Calculated properties

Crystal  Space group  System  Method  Result
HfZrSnSe<sub>6</sub>  P3m1, #156  -  TPSS  average DOS within approximately ±0.2 eV of the Fermi level 0.372 states/eV per atom
In<sub>2</sub>HfBr<sub>5</sub>I  I4mm, #107  -  rev-vdW-DF2  ΔE<sub>f</sub> -1.29 eV/atom
CdMg<sub>5</sub>Te<sub>6</sub>  P3m1, #156  -  PBEsol  modulus of rigidity (Hill average) 12.06 GPa; polycrystalline Young's modulus (Hill) 32.66 GPa; elastic modulus C<sub>11</sub> 57.01 GPa; elastic modulus C<sub>12</sub> 29.42 GPa; elastic modulus C<sub>13</sub> 25.87 GPa
NiAgCu<sub>6</sub>  P2/m, #10  at 7.5 gigapascals  SevenNet-0 (machine-learned potential)  volume per atom 11.9 Å3/atom